At the MACE-MPA-0 (machine-learned potential) level, monoclinic Pd3Pt3Cu4 (space group No. 13) (periodic 2/2 multilayer) shows a Voigt–Reuss–Hill shear modulus of 60.10 GPa, a Hill Young's modulus E_H of 161.6 GPa, a Poisson's ratio (Voigt–Reuss–Hill average) of 0.344, a longitudinal sound speed in the polycrystalline material of 4.335 km s⁻¹, an aggregate shear-wave velocity V_S of 2.113 km s⁻¹ and a Θ_D (elastic) of 291.2 K.

According to PET-MAD-S 1.6 (machine-learned potential), VPdPt (space group Pmmm) (1 + 1 superlattice) has a Voigt–Reuss–Hill shear modulus of 90.24 GPa, a Hill Young's modulus E_H of 235.9 GPa, a Poisson's ratio (Voigt–Reuss–Hill average) of 0.307, a longitudinal sound speed in the polycrystalline material of 4.863 km s⁻¹, an aggregate shear-wave velocity V_S of 2.566 km s⁻¹ and a Θ_D (elastic) of 352.4 K.

According to EAM (force field), monoclinic NiPtAu2Ag4 (space group No. 6) (periodic 1/1 multilayer) has a Voigt–Reuss–Hill shear modulus of 38.27 GPa, a Hill Young's modulus E_H of 104.3 GPa, a Poisson's ratio (Voigt–Reuss–Hill average) of 0.363, a longitudinal sound speed in the polycrystalline material of 3.559 km s⁻¹, an aggregate shear-wave velocity V_S of 1.649 km s⁻¹ and a Θ_D (elastic) of 219.8 K.

At the PET-OMat-S (machine-learned potential) level, monoclinic ZnCdSb2P2 (space group No. 6) (periodic 1/1 multilayer) shows a Voigt–Reuss–Hill shear modulus of 16.76 GPa, a Hill Young's modulus E_H of 44.53 GPa, a Poisson's ratio (Voigt–Reuss–Hill average) of 0.328, a longitudinal sound speed in the polycrystalline material of 3.348 km s⁻¹, an aggregate shear-wave velocity V_S of 1.693 km s⁻¹ and a Θ_D (elastic) of 199.1 K.

At the PET-OMat-S (machine-learned potential) level, tetragonal Hf4Ni (space group No. 139) shows a Voigt–Reuss–Hill shear modulus of 41.95 GPa, a Hill Young's modulus E_H of 111.2 GPa, a single-crystal elastic constant C11 of 173.8 GPa, a single-crystal elastic constant C12 of 63.27 GPa, a single-crystal elastic constant C13 of 90.56 GPa and a single-crystal elastic constant C33 of 121.1 GPa.

According to MACE-MPA-0 (machine-learned potential), trigonal Ti3Mn3O (space group No. 162) (periodic 2/2 multilayer) has a Voigt–Reuss–Hill shear modulus of 30.46 GPa, a Hill Young's modulus E_H of 82.50 GPa, a single-crystal elastic constant C11 of 130.9 GPa, a single-crystal elastic constant C12 of 78.46 GPa, a single-crystal elastic constant C13 of 65.29 GPa and a single-crystal elastic constant C33 of 171.6 GPa.

According to PET-OMat-S (machine-learned potential), tetragonal VMn2 (space group No. 139) has a Voigt–Reuss–Hill shear modulus of 99.48 GPa, a Hill Young's modulus E_H of 254.4 GPa, a single-crystal elastic constant C11 of 336.2 GPa, a single-crystal elastic constant C12 of 123.2 GPa, a single-crystal elastic constant C13 of 114.7 GPa and a single-crystal elastic constant C33 of 346.4 GPa.

At the PET-OMat-S (machine-learned potential) level, tetragonal Mo4IrRhCo2 (space group No. 129) (periodic 2/2 multilayer) shows a Voigt–Reuss–Hill shear modulus of 114.1 GPa, a Hill Young's modulus E_H of 297.9 GPa, a Poisson's ratio (Voigt–Reuss–Hill average) of 0.305, a longitudinal sound speed in the polycrystalline material of 5.855 km s⁻¹, an aggregate shear-wave velocity V_S of 3.101 km s⁻¹ and a Θ_D (elastic) of 428.8 K.

At the MACE-MPA-0 (machine-learned potential) level, tetragonal SmSc2Pd3 (space group No. 123) shows a Voigt–Reuss–Hill shear modulus of 28.22 GPa, a Hill Young's modulus E_H of 76.50 GPa, a single-crystal elastic constant C11 of 115.2 GPa, a single-crystal elastic constant C12 of 71.29 GPa, a single-crystal elastic constant C13 of 69.74 GPa and a single-crystal elastic constant C33 of 144.0 GPa.

At the PET-OMAD-S (machine-learned potential) level, tetragonal Y3Ru2Zn (space group No. 123) shows a Voigt–Reuss–Hill shear modulus of 39.88 GPa, a Hill Young's modulus E_H of 104.0 GPa, a single-crystal elastic constant C11 of 168.1 GPa, a single-crystal elastic constant C12 of 54.11 GPa, a single-crystal elastic constant C13 of 56.44 GPa and a single-crystal elastic constant C33 of 131.8 GPa.

According to PET-OMAD-S+D3(BJ) (machine-learned potential), monoclinic Mg2SnSiN4 (space group No. 8) (periodic 1/1 multilayer) has a Voigt–Reuss–Hill shear modulus of 70.24 GPa, a Hill Young's modulus E_H of 182.1 GPa, a Γ-point frequency of the computational cell's topmost phonon branch of 900.9 1/cm, a Poisson's ratio (Voigt–Reuss–Hill average) of 0.296, a longitudinal sound speed in the polycrystalline material of 7.505 km s⁻¹ and an aggregate shear-wave velocity V_S of 4.037 km s⁻¹.

At the MACE-MPA-0+D3(BJ) (machine-learned potential) level, monoclinic CsGdSeS (space group No. 10) (periodic 1/1 multilayer) shows a Voigt–Reuss–Hill shear modulus of 23.68 GPa, a Hill Young's modulus E_H of 58.69 GPa, a Poisson's ratio (Voigt–Reuss–Hill average) of 0.239, a longitudinal sound speed in the polycrystalline material of 3.582 km s⁻¹, an aggregate shear-wave velocity V_S of 2.097 km s⁻¹ and a Θ_D (elastic) of 220.5 K.

At the PET-MAD-S 1.6 (machine-learned potential) level, tetragonal Ti2MoRu4Ag (space group No. 123) shows a Voigt–Reuss–Hill shear modulus of 89.49 GPa, a Hill Young's modulus E_H of 232.8 GPa, a single-crystal elastic constant C11 of 329.6 GPa, a single-crystal elastic constant C12 of 149.7 GPa, a single-crystal elastic constant C13 of 122.3 GPa and a single-crystal elastic constant C33 of 310.2 GPa.

At the rVV10 level, rhombohedral ZnCdC2N4 (space group No. 166) (periodic 1/1 multilayer) shows a Voigt–Reuss–Hill shear modulus of 21.57 GPa, a Hill Young's modulus E_H of 60.36 GPa, a single-crystal elastic constant C11 of 109.7 GPa, a single-crystal elastic constant C12 of 72.68 GPa, a single-crystal elastic constant C13 of 76.71 GPa and a single-crystal elastic constant C33 of 308.5 GPa.

According to PET-OMat-S (machine-learned potential), Ca2Rh2SiGeN2 (space group P4mm) (1 + 1 superlattice) has a Voigt–Reuss–Hill shear modulus of 51.11 GPa, a Hill Young's modulus E_H of 132.9 GPa, a Γ-point frequency of the computational cell's topmost phonon branch of 909.5 1/cm, a Poisson's ratio (Voigt–Reuss–Hill average) of 0.300, a longitudinal sound speed in the polycrystalline material of 5.847 km s⁻¹ and an aggregate shear-wave velocity V_S of 3.123 km s⁻¹.

At the PET-OMAD-S (machine-learned potential) level, TiTaRe2Mo2 (space group Pm) (2 + 2 superlattice) shows a Voigt–Reuss–Hill shear modulus of 64.29 GPa, a Hill Young's modulus E_H of 177.1 GPa, a Poisson's ratio (Voigt–Reuss–Hill average) of 0.377, a longitudinal sound speed in the polycrystalline material of 4.908 km s⁻¹, an aggregate shear-wave velocity V_S of 2.180 km s⁻¹ and a Θ_D (elastic) of 289.3 K.

At the MACE-MPA-0 (machine-learned potential) level, monoclinic TaNbPd6 (space group No. 11) (periodic 2/2 multilayer) shows a Voigt–Reuss–Hill shear modulus of 74.70 GPa, a Hill Young's modulus E_H of 198.2 GPa, a Poisson's ratio (Voigt–Reuss–Hill average) of 0.327, a longitudinal sound speed in the polycrystalline material of 4.895 km s⁻¹, an aggregate shear-wave velocity V_S of 2.483 km s⁻¹ and a Θ_D (elastic) of 331.4 K.

According to PET-OMat-S (machine-learned potential), monoclinic LaYRh2In4 (space group No. 12) (periodic 2/2 multilayer) has a Voigt–Reuss–Hill shear modulus of 27.12 GPa, a Hill Young's modulus E_H of 73.20 GPa, a Poisson's ratio (Voigt–Reuss–Hill average) of 0.349, a longitudinal sound speed in the polycrystalline material of 3.804 km s⁻¹, an aggregate shear-wave velocity V_S of 1.830 km s⁻¹ and a Θ_D (elastic) of 215.7 K.

According to PET-OMat-S (machine-learned potential), tetragonal VFeNiPt (space group No. 123) (periodic 1/1 multilayer) has a Voigt–Reuss–Hill shear modulus of 113.1 GPa, a Hill Young's modulus E_H of 287.7 GPa, a single-crystal elastic constant C11 of 305.5 GPa, a single-crystal elastic constant C12 of 173.4 GPa, a single-crystal elastic constant C13 of 150.1 GPa and a single-crystal elastic constant C33 of 334.2 GPa.

According to PET-MAD-S 1.6 (machine-learned potential), monoclinic Pb3S2I2 (space group No. 12) has a Voigt–Reuss–Hill shear modulus of 9.11 GPa, a Hill Young's modulus E_H of 23.54 GPa, a Poisson's ratio (Voigt–Reuss–Hill average) of 0.292, a longitudinal sound speed in the polycrystalline material of 2.233 km s⁻¹, an aggregate shear-wave velocity V_S of 1.210 km s⁻¹ and a Θ_D (elastic) of 121.9 K.

At the PET-OMat-S (machine-learned potential) level, tetragonal Cd4CoCu3 (space group No. 123) shows a Voigt–Reuss–Hill shear modulus of 25.39 GPa, a Hill Young's modulus E_H of 69.59 GPa, a single-crystal elastic constant C11 of 146.8 GPa, a single-crystal elastic constant C12 of 33.51 GPa, a single-crystal elastic constant C13 of 87.06 GPa and a single-crystal elastic constant C33 of 96.68 GPa.

According to r2SCAN+D3(BJ), LiTlBr2Cl2 (space group Cm) (1 + 1 superlattice) has a Voigt–Reuss–Hill shear modulus of 9.54 GPa, a Hill Young's modulus E_H of 24.38 GPa, a Γ-point frequency of the computational cell's topmost phonon branch of 285.1 1/cm and a Poisson's ratio (Voigt–Reuss–Hill average) of 0.278.

At the PET-OMat-S (machine-learned potential) level, monoclinic Mg3Cd3SeSTe4 (space group No. 8) (periodic 1/1 multilayer) shows a Voigt–Reuss–Hill shear modulus of 14.16 GPa, a Hill Young's modulus E_H of 37.85 GPa, a Γ-point frequency of the computational cell's topmost phonon branch of 294.4 1/cm, a Poisson's ratio (Voigt–Reuss–Hill average) of 0.337, a longitudinal sound speed in the polycrystalline material of 3.592 km s⁻¹ and an aggregate shear-wave velocity V_S of 1.782 km s⁻¹.

At the MACE-MPA-0 (machine-learned potential) level, cubic Rh2AlIn (space group No. 225) (periodic 1/1 multilayer) shows a Voigt–Reuss–Hill shear modulus of 60.71 GPa, a Hill Young's modulus E_H of 162.3 GPa, a Poisson's ratio (Voigt–Reuss–Hill average) of 0.337, a longitudinal sound speed in the polycrystalline material of 5.121 km s⁻¹, an aggregate shear-wave velocity V_S of 2.541 km s⁻¹ and a Θ_D (elastic) of 341.6 K.

At the PET-OMat-S (machine-learned potential) level, monoclinic Rb2SrCaAsP (space group No. 6) (periodic 2/2 multilayer) shows a Voigt–Reuss–Hill shear modulus of 9.16 GPa, a Hill Young's modulus E_H of 23.76 GPa, a Poisson's ratio (Voigt–Reuss–Hill average) of 0.297, a longitudinal sound speed in the polycrystalline material of 3.236 km s⁻¹, an aggregate shear-wave velocity V_S of 1.739 km s⁻¹ and a Θ_D (elastic) of 173.5 K.

According to SevenNet-l3i5 (machine-learned potential), cubic Zn2C (space group No. 225) has a Voigt–Reuss–Hill shear modulus of 66.35 GPa, a Hill Young's modulus E_H of 171.5 GPa, a single-crystal elastic constant C11 of 240.1 GPa, a single-crystal elastic constant C12 of 86.70 GPa, a single-crystal elastic constant C44 of 60.23 GPa and a Poisson's ratio (Voigt–Reuss–Hill average) of 0.293.

According to MACE-MPA-0 (machine-learned potential), orthorhombic Sc2CoNiZn2 (space group No. 51) (periodic 1/1 multilayer) has a Voigt–Reuss–Hill shear modulus of 37.46 GPa, a Hill Young's modulus E_H of 100.4 GPa, a Poisson's ratio (Voigt–Reuss–Hill average) of 0.340, a longitudinal sound speed in the polycrystalline material of 4.982 km s⁻¹, an aggregate shear-wave velocity V_S of 2.453 km s⁻¹ and a Θ_D (elastic) of 332.2 K.

According to rigid-ion Morse (force field), rhombohedral zinc metasilicate (ZnSiO3) (space group No. 161) has a Voigt–Reuss–Hill shear modulus of 74.98 GPa, a Hill Young's modulus E_H of 198.8 GPa, a single-crystal elastic constant C11 of 406.6 GPa, a single-crystal elastic constant C12 of 166.8 GPa, a single-crystal elastic constant C13 of 73.42 GPa and a single-crystal elastic constant C33 of 309.4 GPa.

At the PET-OMat-S (machine-learned potential) level, trigonal Ni6SnSb (space group No. 164) (periodic 2/2 multilayer) shows a Voigt–Reuss–Hill shear modulus of 59.15 GPa, a Hill Young's modulus E_H of 158.8 GPa, a Poisson's ratio (Voigt–Reuss–Hill average) of 0.343, a longitudinal sound speed in the polycrystalline material of 5.087 km s⁻¹, an aggregate shear-wave velocity V_S of 2.489 km s⁻¹ and a Θ_D (elastic) of 355.1 K.

At the MACE-MPA-0 (machine-learned potential) level, tetragonal Co4Al3Si (space group No. 123) shows a Voigt–Reuss–Hill shear modulus of 108.1 GPa, a Hill Young's modulus E_H of 275.1 GPa, a single-crystal elastic constant C11 of 307.4 GPa, a single-crystal elastic constant C12 of 154.4 GPa, a single-crystal elastic constant C13 of 150.8 GPa and a single-crystal elastic constant C33 of 291.4 GPa.

At the PET-OMat-S (machine-learned potential) level, Ni6MnBi (space group Fm-3m) (1 + 1 superlattice) shows a Voigt–Reuss–Hill shear modulus of 65.11 GPa, a Hill Young's modulus E_H of 171.1 GPa, a Poisson's ratio (Voigt–Reuss–Hill average) of 0.314, a longitudinal sound speed in the polycrystalline material of 4.879 km s⁻¹, an aggregate shear-wave velocity V_S of 2.539 km s⁻¹ and a Θ_D (elastic) of 362.9 K.

According to DFT-PBEsol, hexagonal Cu2AlGaO4 (space group No. 187) (periodic 2/2 multilayer) has a Voigt–Reuss–Hill shear modulus of 71.70 GPa, a Hill Young's modulus E_H of 189.2 GPa, a Poisson's ratio (Voigt–Reuss–Hill average) of 0.320, a longitudinal sound speed in the polycrystalline material of 6.860 km s⁻¹, an aggregate shear-wave velocity V_S of 3.533 km s⁻¹ and a Θ_D (elastic) of 539.6 K.